Formula, System, Functional, Remark, N_s↑ − N_s↓ in the atom's PAW sphere [electrons], Atomic p spin population (PAW sphere) [electrons], n_d↑ − n_d↓ in the atom's PAW sphere [electrons]
reduced-density amorphous InGaZnO4 (ρ = 4.75 g cm⁻³), "Zn atom (neighbours O at 1.96, 1.98, 2.02 and 2.02 Å; nearest metal Zn at 3.08 Å; 4.09 Å from the defect) at an O vacancy holding one H (charge 0; as H on metal; the missing O was bonded to 2 In and 1 Ga; nearest metals Ga at 1.8 Å, In at 2.0 Å, In at 3.0 Å, Zn at 3.1 Å and In at 3.8 Å)", LAK on r2SCAN geometries, a learned potential made the glass; this form is never the stable one in HSE06, 0.001, 0.003, 0.005